Compound & Symmetry & experimental value & Method & Modulus of rigidity [GPa] & Modulus of elasticity in tension [GPa] \\
\hline
high-temperature clinoenstatite (magnesium metasilicate) & C2/c & MgSiO3 (Ca-poor pyroxene): shear modulus 76 GPa; MgSiO3 (phase not stated): Young's modulus 90 GPa (ceramic) & r²SCAN & 68 & 172 \\
CoFe3V2O10 & P1 & - & r2SCAN+U & 82 & 214 \\
trititanium pentoxide (Ti3O5) & Cmc21 & - & r2SCAN+U & 68 & 182 \\
ZrMnFe & Amm2 & - & r²SCAN & 76 & 185 \\
LuSbO4 & P2/c & - & r²SCAN & 70 & 179 \\
AsTeBr & F-43m & - & r2SCAN+rVV10 & 12 & 31 \\
Li3Be2(PO4)F4 & R3 & - & r²SCAN & 34 & 88 \\
CaMn3Si2 & P6/mmm & - & r²SCAN & 65 & 154 \\
V3MnFe2C & Fd-3m & - & GGA-PBEsol & 136 & 350 \\
Zr2TiC3 & P-3m1 & - & r²SCAN & 172 & 415 \\
ZnGaTe2I & C2221 & - & r2SCAN+rVV10 & 18 & 46 \\
B27 iron monoboride & - & Young's modulus 343 GPa (298 K) & r²SCAN & 165 & 401 \\
chromium tetraboride (CrB4) & Pnnm & - & r²SCAN & 280 & 632 \\
Co3MnF12 & P-1 & - & r2SCAN+U & 33 & 74 \\
Bi2Zn2Mn3In4Te8 & C2 & - & r2SCAN+rVV10 & 16 & 41 \\
CdSnGe2Te4 & P4/mmm & - & r2SCAN+rVV10 & 34 & 85 \\
aluminum phosphate (AlPO4) & Cc & AlPO4 (berlinite, P3121): shear modulus 33 GPa (298 K, isotropic average, constant electric field) & r²SCAN & 17 & 43 \\
diruthenium phosphide (Ru2P) & Fm-3m & - & r²SCAN & 51 & 143 \\
Cd3AsI3 & R3m & - & r²SCAN & 9 & 22 \\
NbVSb4 & Cm & - & r²SCAN & 70 & 167 \\
Ra2BiAlO6 & Fm-3m & - & r²SCAN & 81 & 203 \\
Sc3Ga2 & I4/mmm & - & r²SCAN & 39 & 100 \\
DyFeO3 orthoferrite & - & - & r²SCAN & 89 & 232 \\
Be4NiO5 & Pca21 & - & r2SCAN+U & 129.7 & 322 \\